Simulation summary

## tetragonal Fe1 Ru1 Sc2 [P4/mmm]
PBEsol results
atomic volume: 16 Å³ per atom

## monoclinic Cd4 S3 Se1 Te2 Zn2 [C2]
Stillinger-Weber (force field) results
polycrystalline shear modulus in the Voigt-Reuss-Hill approximation: 30.95 GPa
Hill Young's modulus E_H: 79.53 GPa
frequency of the highest optical mode at Γ in the computed cell: 417.6 cm⁻¹
enthalpy of mixing ΔH_mix from the Imm2 end members Cd2ZnS2Te and Cd2ZnSe2Te: -0.633 meV atom⁻¹
Poisson's ratio (Voigt–Reuss–Hill average): 0.285
longitudinal sound speed in the polycrystalline material: 4.402 km/s

## CoMoN2 [P63/mmc]
HSE06 results
frequency of the lowest Γ-point optical mode (negative values denote imaginary frequencies): 93.02 cm⁻¹

## cubic Mg1 Rh1 Ru1 Zr1 [F-43m]
r²SCAN results
atomic volume: 16 Å³ per atom